Calculated properties

r²SCAN predicts that Cl substituting for Ni at the coincidence interface of Si-terminated NiSi2(111) with Si-terminated 3C-SiC(111) (substituting on the most compressed Ni site, one solute atom per 1.13 nm², matched at 9:13 surface cells, rotated by 13.9°, SiC strained by 2.9% and 2.9%) (remark: not checked against measurements; an idealized interface, with no sites tried inside the SiC; the solute relaxes over 1 Å off that site) has a segregation energy from a substitutional site in bulk NiSi2 (negative if bound) of -1.61 eV.

r²SCAN predicts that Mn at a Ni site of the [001] Σ5 (210) symmetric tilt grain boundary in C1 (CaF2-type) NiSi₂ (on the most open Ni site of the GB, 1 solute/1.30 nm²) (remark: not checked against measurements) has a segregation energy from a substitutional site in bulk NiSi2 (negative if bound) of 0.16 eV.

r²SCAN predicts that Sb on a Si site at the Si-terminated NiSi₂(111)/Ti-terminated TiN(111) coincidence interface (one impurity atom per 0.88 nm², near-coincidence match of 7:12 surface cells, in-plane rotation 10.9°, misfit accommodated by straining TiN -2.8% and -2.8%) (remark: not checked against measurements; an idealized interface, with no sites tried inside the TiN) has a segregation energy from a substitutional site in bulk NiSi2 (negative if bound) (most stable site) of -1.01 eV.

RPBE predicts that Mn substituting for Ni at the coincidence interface of Si-terminated NiSi2(111) with O-terminated α-quartz SiO2(0001) (one impurity atom per 0.88 nm², near-coincidence match of 7:4 surface cells, in-plane rotation 19.1°, misfit accommodated by straining SiO₂ 2.4% and 2.4%) (remark: not checked against measurements; an idealized interface, with no sites tried inside the SiO2; the partner has distorted) has a segregation energy from a substitutional site in bulk NiSi2 (negative if bound) (most stable site) of 0.34 eV.